defect complex of C_O and H near the interface of amorphous HfO2 on amorphous In3GaZn2O8 (at a depth of 0.5 Å in amorphous In3GaZn2O8 from interface 1) was studied in DFT-HSE06 (remark: one site in one model), where its spin-only total magnetic moment of the supercell, charge state +2 equals 1 Bohr magnetons and its Hirshfeld spin population of the most spin-polarized atom, C, charge state +2 equals 0.41 Bohr magnetons.
Within DFT-HSE06, a V_O–2H complex near the o-Hf0.5Zr0.5O2(100)/a-SiO2 interface (3.0 Å from interface 1, on the orthorhombic Hf0.5Zr0.5O2 side) (remark: one site in one model) is found to have a spin-only total magnetic moment of the supercell, charge state -1 of 1 Bohr magnetons and a Hirshfeld spin population of the most spin-polarized atom, Zr, charge state -1 of 0.59 Bohr magnetons.
an O vacancy with added 2 H near the interface of SiO2 on Si0.75Ge0.25(110) strained to Si (at a depth of 0.3 Å in amorphous SiO2 from interface 1) was studied in DFT-HSE06 (remark: one site in one model), where its spin-only total magnetic moment of the supercell, charge state -2 equals 0.00 Bohr magnetons.
Within DFT-HSE06, interstitial Si near the interface of HfO2/SiO2 on Si(001) (2.2 Å into the amorphous SiO2 from interface 2, the first interface of SiO2 with HfO2, bonded to 4 O at charge +2, bonded to 2 O at charge 0) (remark: one site in one model; the defect moves or rebonds away from this site) is found to have a spin-only total magnetic moment of the supercell, charge state 0 of 0.00 Bohr magnetons, a length of the shortest bond formed by the Si atom, with O, charge state 0 of 1.604 Å and an IAO charge of the Si atom, charge state 0 of 0.90 e.
Within DFT-HSE06, defect complex of Sn_Ga and F near the interface of amorphous HfO2 on amorphous InGaZnO4 (at a depth of 1.1 Å in amorphous InGaZnO4 from interface 1) (remark: one site in one model) is found to have a spin-only total magnetic moment of the supercell, charge state 0 of 0.00 Bohr magnetons.
Te on Si's site near the interface of pseudomorphic Si0.75Ge0.25 on Si(001) (2.0 Å into the Si from interface 1, Si coordination 4) was studied in DFT-HSE06 (remark: one site in one model), where its spin-only total magnetic moment of the supercell, charge state 0 equals 0.00 Bohr magnetons, its length of the shortest bond formed by the Te atom, with Si, charge state 0 equals 2.647 Å and its IAO charge of the Te atom, charge state 0 equals 0.26 e.
Within rev-vdW-DF2 on r2SCAN+rVV10 geometries, one H atom on free-standing monolayer h-BN with a six-atom hole (one ring) whose 6 rim atoms each carry one H (in its as-landed position) is found to have a total magnetic moment of 1 Bohr magnetons.
Within DFT-HSE06, a substitutional Sb at a Si dangling-bond site with two C and one N back bonds near the nitrided SiO2/4H-SiC(11-20) interface (0.7 Å into the 4H-SiC from interface 1) (remark: one site in one model; its depth differs with its charge) is found to have a spin-only total magnetic moment of the supercell, charge state -2 of 0.00 Bohr magnetons, a length of the shortest bond formed by the Sb atom, with N, charge state -2 of 2.151 Å and an IAO charge of the Sb atom, charge state -2 of 0.25 e.
Within DFT-HSE06, V_O–F complex near the a-HfO2/a-SiO2 interface (at a depth of 2.7 Å in amorphous HfO2 from interface 1) (remark: one site in one model) is found to have a spin-only total magnetic moment of the supercell, charge state -1 of 0.00 Bohr magnetons, a length of the shortest bond formed by the F atom, with Hf, charge state -1 of 2.127 Å and an IAO charge of the F atom, charge state -1 of -0.47 e.
Within DFT-HSE06, a Ge dangling bond (backed by two Si and one Ge) with added OH near the interface of SiO2 on relaxed Si0.5Ge0.5(001) (within Si0.5Ge0.5, 0.5 Å from interface no. 2) (remark: one site in one model) is found to have a spin-only total magnetic moment of the supercell, charge state 0 of 0.00 Bohr magnetons.
Within DFT-HSE06, the P vacancy-O complex in the near-interface region of Al2O3 on In-terminated (001) InP (2.0 Å into the InP from interface 1, its upper cation-terminated (001) face against Al2O3) (remark: one site in one model) is found to have a spin-only total magnetic moment of the supercell, charge state 0 of 1 Bohr magnetons, a length of the shortest bond formed by the O atom, with In, charge state 0 of 2.045 Å, an IAO charge of the O atom, charge state 0 of -0.81 e and a Hirshfeld spin population of the most spin-polarized atom, In, charge state 0 of 0.37 Bohr magnetons.
a V_As–H complex near the Al2O3/cation-terminated In0.5Ga0.5As(001) interface (7.9 Å into the In0.5Ga0.5As from interface 1, its upper cation-terminated (001) face against Al2O3) was studied in DFT-HSE06 (remark: one site in one model), where its spin-only total magnetic moment of the supercell, charge state +2 equals 0.00 Bohr magnetons, its length of the shortest bond formed by the H atom, with In, charge state +2 equals 2.007 Å and its IAO charge of the H atom, charge state +2 equals -0.17 e.
a single Ge vacancy in the near-interface region of Al2O3 on (001)-oriented Ge (0.6 Å into the Ge from interface 1, the upper (001) face of Ge against Al2O3, at a site bonded to 2 Ge + 2 O) was studied in DFT-HSE06 (remark: one site in one model), where its spin-only total magnetic moment of the supercell, charge state -2 equals 0.00 Bohr magnetons and its d_min(O-Ge) across the vacancy, q = -2 equals 1.75 Å.
Within DFT-HSE06, V_O near the m-ZrO2(001)/a-SiO2 interface (monoclinic ZrO2, 0.5 Å from interface 2, Si CN = 1, Zr CN = 2) (remark: one site in one model) is found to have a spin-only total magnetic moment of the supercell, charge state +1 of 1 Bohr magnetons, a d_min(Si-Zr) across the vacancy, q = +1 of 3.55 Å and a Hirshfeld spin population of the most spin-polarized atom, Zr, charge state +1 of 0.35 Bohr magnetons.
a regular Ga atom (as a self-trapping site) near the interface of amorphous Al2O3 on amorphous InGa3Zn2O8 (distance to interface 1 = 4.1 Å, in a-InGa3Zn2O8, O coordination number 4) was studied in DFT-HSE06 (remark: one site in one model), where its spin-only total magnetic moment of the supercell, charge state 0 equals 0.00 Bohr magnetons.
one F atom on free-standing pristine monolayer 1H-MoS2 (at the transition state for passing through) was studied in r2SCAN+rVV10 (remark: bonds of the sheet break open), where its total magnetic moment equals 1 Bohr magnetons.
Within DFT-HSE06, an interstitial H atom near the interface of a Si3N4 layer on Si(111) (site in a-Si3N4 at 0.6 Å from interface no. 1, bound to 1 N in the +1 state and to 1 Si in the -1 state) (remark: one site in one model) is found to have a spin-only total magnetic moment of the supercell, charge state -1 of 0.00 Bohr magnetons, a length of the shortest bond formed by the H atom, with Si, charge state -1 of 1.502 Å and an IAO charge of the H atom, charge state -1 of -0.22 e.
interstitial O atom in the vicinity of the a-Al2O3/a-In3GaZn2O8 interface (site 7.3 Å deep on the a-In3GaZn2O8 side of interface 2, coordination 1 In + 1 O + 1 Zn for q = +2, 2 In + 2 Zn for q = -2) was studied in DFT-HSE06 (remark: one site in one model), where its spin-only total magnetic moment of the supercell, charge state -2 equals 0.00 Bohr magnetons, its length of the shortest bond formed by the O atom, with Zn, charge state -2 equals 1.922 Å and its IAO charge of the O atom, charge state -2 equals -1.08 e.
an excess Ni atom in a SiC:H dielectric with 42% H (charge state +2, ground-state site in each structural model, averaged over models) was studied in DFT-r2SCAN (remark: the glass is a bond-switching model), where its net spin moment equals 0.0 Bohr magnetons.
a Ge vacancy with added H near the interface of pseudomorphic Si0.5Ge0.5 on Si(001) (within Si0.5Ge0.5, 3.5 Å from interface no. 1) was studied in DFT-HSE06 (remark: one site in one model), where its spin-only total magnetic moment of the supercell, charge state +1 equals 0.00 Bohr magnetons, its length of the shortest bond formed by the H atom, with Si, charge state +1 equals 1.489 Å and its IAO charge of the H atom, charge state +1 equals -0.09 e.
Within DFT-HSE06, an O interstitial near where Al2O3 meets the (0001) face of GaN (0.0 Å into the GaN from interface 2, the N face, (000-1), of GaN against Al2O3, bonded to 3 Ga at charge +2, bonded to 3 Al at charge -2) (remark: one site in one model) is found to have a spin-only total magnetic moment of the supercell, charge state 0 of 0.00 Bohr magnetons, a length of the shortest bond formed by the O atom, with N, charge state 0 of 1.433 Å and an IAO charge of the O atom, charge state 0 of -0.58 e.
Within HSE06+D3(BJ), an O vacancy with 2 La in place of 2 Hf beside it near the interface of amorphous HfO2 on monolayer WS2 (at a depth of 1.1 Å in amorphous HfO2 from interface 1) (remark: one site in one model) is found to have a spin-only total magnetic moment of the supercell, charge state 0 of 0.00 Bohr magnetons.
a near-interfacial Fe_i defect in the SiO2-on-Si(001) structure (model #2) (1.5 Å into the Si from interface 1, bonded to 4 O at charge +2, bonded to 6 Si at charge -2) was studied in DFT-HSE06 (remark: one site in one model; its rebonding leaves an atom further out short of a bond; the defect moves or rebonds away from this site), where its spin-only total magnetic moment of the supercell, charge state -2 equals 0.00 Bohr magnetons, its length of the shortest bond formed by the Fe atom, with Si, charge state -2 equals 2.077 Å and its IAO charge of the Fe atom, charge state -2 equals -0.13 e.
B occupying a lattice site of Si with additional H near the interface between a film of Si4O5N2 and its Si(001) substrate (1.1 angstroms inside the silicon from interface 1) was studied in DFT-HSE06 (remark: one site in one model), where its spin-only total magnetic moment of the supercell, charge state +2 equals 0.00 Bohr magnetons.
a Ge vacancy near the interface of HfO2 on Ge(001) (3.2 Å into the Ge from interface 1, the upper (001) face of Ge against HfO2, at a site bonded to 4 Ge) was studied in DFT-HSE06 (remark: one site in one model), where its spin-only total magnetic moment of the supercell, charge state -2 equals 0.00 Bohr magnetons and its minimum germanium–germanium separation across the vacancy in the -2 charge state equals 3.16 Å.
an O vacancy with 2 La in place of Hf and Zr beside it near the interface of orthorhombic Hf0.5Zr0.5O2(100) on amorphous Al2O3 (at a depth of 0.0 Å in amorphous Al2O3 from interface 1) was studied in DFT-HSE06 (remark: one site in one model), where its spin-only total magnetic moment of the supercell, charge state -2 equals 0.00 Bohr magnetons.
Within DFT-HSE06, interstitial O near the interface of amorphous ZrO2 on amorphous Al2O3 (2.6 Å into the amorphous Al2O3 from interface 2, bonded to 2 Al + 1 O at charge +2, bonded to 3 Al at charge -2) (remark: one site in one model) is found to have a spin-only total magnetic moment of the supercell, charge state +1 of 1 Bohr magnetons, a closest-neighbor bond length of the O atom, to another O, charge state +1 of 1.351 Å, an IAO charge of the O atom, charge state +1 of -0.39 e and a Hirshfeld spin population of the most spin-polarized atom, O, charge state +1 of 0.58 Bohr magnetons.
Zn_Al point defect close to the interface of amorphous Al2O3 on amorphous InGaZnO4 (distance to interface 1 = 0.0 Å, in a-InGaZnO4, O coordination number 5) was studied in DFT-HSE06 (remark: one site in one model), where its spin-only total magnetic moment of the supercell, charge state -1 equals 0.00 Bohr magnetons, its length of the shortest bond formed by the Zn atom, with O, charge state -1 equals 1.890 Å and its IAO charge of the Zn atom, charge state -1 equals 1.55 e.
an extra Ir atom in amorphous SiOₓ with x = 1.75 (charge +1, mean over cells' lowest sites) was studied in DFT-r2SCAN (remark: the glass is a bond-switching model), where its net spin moment equals 0.0 Bohr magnetons.
P on Si's site with added H near the interface of HfO2 on Si(001) (3.1 Å into the Si from interface 1, the upper (001) face of Si against HfO2) was studied in DFT-HSE06 (remark: one site in one model; its depth differs with its charge), where its spin-only total magnetic moment of the supercell, charge state 0 equals 0.00 Bohr magnetons.
Within DFT-HSE06, a Si vacancy near the interface of Si2N2O on Si(001) (7.8 Å into the Si from interface 1, at a site bonded to 4 Si) (remark: one site in one model) is found to have a spin-only total magnetic moment of the supercell, charge state -2 of 0.00 Bohr magnetons and a minimum silicon–silicon separation across the vacancy in the -2 charge state of 2.61 Å.
Within DFT-HSE06, a Ge dangling bond (backed by two Si and one Ge) with N in place of the Ge near the interface of SiO2 on relaxed Si0.25Ge0.75(001) (within Si0.25Ge0.75, 0.9 Å from interface no. 1) (remark: one site in one model) is found to have a spin-only total magnetic moment of the supercell, charge state 0 of 0.00 Bohr magnetons, a length of the shortest bond formed by the N atom, with Si, charge state 0 of 1.765 Å and an IAO charge of the N atom, charge state 0 of -0.97 e.